DFT results

The (211) facet of ScAg2Cd [Fm-3m] was studied in r2SCAN, where its E_vac − EF equals 3.75 eV.
The (102) facet of CuHgTe2 [I-42d] was studied in r2SCAN+rVV10, where its E_vac − EF equals 5.34 eV.
The (110) facet of Sc2GaGe [Amm2] was studied in r2SCAN, where its E_vac − EF equals 4.08 eV.
Within r2SCAN, the (110) facet of CeNi2Sn2 [P4/nmm] is found to have an E_vac − EF of 3.88 eV.
Within r2SCAN, the (31-2) facet of LaAc4Pt4 [C2/m] is found to have an E_vac − EF of 2.93 eV.
The (110) surface of MnCoAl [I4mm] was studied in r2SCAN, where its E_vac − EF equals 4.61 eV.
Within r2SCAN, the (10-14) facet of Sn4P3 [R-3m] is found to have an E_vac − EF of 4.26 eV.
The (11-1) facet of NaHgGe [P21/c] was studied in LDA, where its E_vac − EF equals 3.89 eV.
The (110) surface of Sc3AlB [Pm-3m] was studied in r2SCAN, where its E_vac − EF equals 2.86 eV.
The (10-12) facet of LaScCu2Si2 [P-3m1] was studied in r2SCAN, where its E_vac − EF equals 3.60 eV.
Within r2SCAN, the (013) surface of Sc5Pd2Ga5 [Immm] is found to have an E_vac − EF of 4.00 eV.
The (10-11) facet of Ba3O [R-3] was studied in r2SCAN, where its E_vac − EF equals 2.31 eV.
Within r2SCAN, the (211) facet of Ta2NbRu [Fm-3m] is found to have an E_vac − EF of 3.92 eV.
Within r2SCAN, the (103) facet of SrPd2Si2 [I4/mmm] is found to have an E_vac − EF of 3.48 eV.
Within r2SCAN, the (101) facet of FeNi3Be2 [P4/mmm] is found to have an E_vac − EF of 4.39 eV.
The (061) facet of NbMoB [Cmcm] was studied in PBEsol, where its E_vac − EF equals 4.53 eV.
Within LDA, the (01-13) facet of YZr2N3 [P-3m1] is found to have an E_vac − EF of 2.59 eV.
The (100) facet of Ti5Al2Sn [Fmmm] was studied in r2SCAN, where its E_vac − EF equals 4.36 eV.
The (11-3) facet of Ni4Pt5 [C2/m] was studied in r2SCAN+rVV10, where its E_vac − EF equals 5.27 eV.
Within r2SCAN, the (111) facet of ScPt2Sn [Fm-3m] is found to have an E_vac − EF of 4.65 eV.
The (331) facet of Heusler Pd2TiSn was studied in r2SCAN, where its E_vac − EF equals 4.53 eV.
Within r2SCAN, the (114) facet of TaCo4Al3 [I4/mmm] is found to have an E_vac − EF of 4.73 eV.
Within r2SCAN, the (001) facet of CrB-type TaB is found to have an E_vac − EF of 3.61 eV. Experiment gives TaB (Cmcm) a work function of 2.9 eV.
The (11-24) facet of CaLaAl [P63/mmc] was studied in r2SCAN, where its E_vac − EF equals 2.97 eV.
The (10-11) facet of Zr3O2 [R-3c] was studied in r2SCAN, where its E_vac − EF equals 2.91 eV.
The (110) surface of HfGe [Pnma] was studied in r2SCAN, where its E_vac − EF equals 3.73 eV.
The (001) facet of tetragonal WSi2 was studied in r2SCAN, where its E_vac − EF equals 4.60 eV. As measured, WSi2 (I4/mmm) has a work function of 4.7 eV (approximate mid-value of reported values).
The (151) facet of LaGeBi [Cmcm] was studied in r2SCAN+rVV10, where its E_vac − EF equals 4.04 eV.
The (023) facet of Y4PbS2 [Cmcm] was studied in r2SCAN, where its E_vac − EF equals 3.14 eV.
The (101) facet of La2Pd2Al [C2/c] was studied in r2SCAN, where its E_vac − EF equals 3.18 eV.
The (11-21) facet of KPt6TlB2 [P6/mmm] was studied in r2SCAN+rVV10, where its E_vac − EF equals 3.79 eV.
The (001) facet of SrYPd2 [P4/mmm] was studied in r2SCAN+rVV10, where its E_vac − EF equals 2.30 eV.